First-principles data

According to r²SCAN, one chlorine atom captured by a single vacancy in cubic W (space group Pm-3n, No. 223) (most stable of the inequivalent W sites, vacancies equilibrated, in HCl/H2 at 1 bar each, assuming no compound precipitates) (remark: not checked against measurements) has a log10 of the solubility in Cl atoms per host atom (100 °C) of -79.2, a log10 of the solubility in Cl atoms per host atom (400 °C) of -45.9 and a log10 of the solubility in Cl atoms per host atom (800 °C) of -30.3.
At the RPBE on rescaled r2SCAN geometries level, one chlorine atom captured by a single vacancy in cubic Nb (space group Im-3m, No. 229) (vacancies in thermal equilibrium, Cl2 partial pressure of 1 bar, neglecting compound formation) (remark: not checked against measurements) shows a log10 of the solubility in Cl atoms per host atom (100 °C) of -23.0, a log10 of the solubility in Cl atoms per host atom (400 °C) of -14.3 and a log10 of the solubility in Cl atoms per host atom (800 °C) of -10.2.
At the RPBE on rescaled r2SCAN geometries level, one chlorine atom captured by a single vacancy in cubic Ag (space group Fm-3m, No. 225) (vacancies in thermal equilibrium, Cl2 partial pressure of 1 bar, neglecting compound formation) (remark: not checked against measurements) shows a log10 of the solubility in Cl atoms per host atom (100 °C) of -8.8, a log10 of the solubility in Cl atoms per host atom (400 °C) of -6.4 and a log10 of the solubility in Cl atoms per host atom (800 °C) of -5.3.
According to RPBE on rescaled r2SCAN geometries, Cl_i in hexagonal NbN (space group P-6m2, No. 187) (Cl on the N site with the host atom pushed off it, p(Cl2) = 1 bar, assuming no compound formation) (remark: not checked against measurements; the small cell strains the interstitial, raising its energy) has a log10 of the solubility in Cl atoms per host atom (100 °C) of -114.0, a log10 of the solubility in Cl atoms per host atom (400 °C) of -65.3 and a log10 of the solubility in Cl atoms per host atom (800 °C) of -42.6.
According to r2SCAN+rVV10 on rescaled r2SCAN geometries, Cl_i in trigonal Ni2Al3 (space group P-3m1, No. 164) (in 1 bar HCl + 1 bar H2, provided no compound precipitates) (remark: not checked against measurements; the lowest interstitial has a host atom off its site, which may take a high barrier to reach; in the undisturbed crystal it would dissolve less, bind to vacancies much more strongly and perhaps move faster) has a log10 of the solubility in Cl atoms per host atom (100 °C) of -41.9, a log10 of the solubility in Cl atoms per host atom (400 °C) of -25.1 and a log10 of the solubility in Cl atoms per host atom (800 °C) of -17.3.